First-principles data

Q: What does HSE06//r²SCAN+rVV10 give for the removal of one surface atom as GeI(g) on initially unpassivated, dimerized germanium (100) in the buckled p(2×2) structure, after adsorbing 12.5 iodine atoms per nm² (1.28 nm² cell) (remark: not checked against measurements; a lower structure may exist; a rebuilt layer, which a real surface needn't reach; an upper bound; may include the layer's own relaxation)?
A: The ΔE_rem (minimum over sites found, any ligands supplied by the surface) is 1.80 eV.